Computed values

Crystal  Symmetry  Case  Theory  Remark  Result
Y8AsP3Te4  R-3m  -  r2SCAN meta-GGA  -  density of states within about 0.4 eV of the Fermi level 0.347 states/eV per atom
Ta3Ti3WCo5  Imm2, #44  -  DFT (PBEsol)  -  net moment 0.3 μB/atom
YFBr2  -  neutral Br vacancy in a sheet, 36-atom cell  DFT (PBEsol)  -  net spin moment of the cell 1 μB; largest spin moment on one atom 0.142 μB
Cs2PdHgBr6  I4/mmm  Cl substituting for Br (next to 1 Pd), 1 in 24  PET-OMat-S (machine-learned potential)  -  substitution energy -0.4 eV
SrRuOsO6  P312, #149  substitutional sulfur impurity at the oxygen site (S_O), doped with 5.56% sulfur  TASK  doubtful: a missing or small moment may come from starting with too little spin, or none  largest spin moment on one atom 0.055 μB
ordered Ga0.5Al0.5As  Imm2, #44  (100) surface, 3.7-Å-thick slab  r2SCAN meta-GGA  -  work function 5.7 eV
ordered In0.625Ga0.375Te0.5Se0.5  Pm, #6  substitutional bromine impurity at the tellurium site (Br_Te) (site 4 of 4), site fraction 1/8  HSE06+D3(BJ)  -  calculated gap between filled and empty levels 0.000 eV
Ga2Se5  C2/m, #12  -  r2SCAN+D3(BJ)  -  mean electron mass 0.23 m_e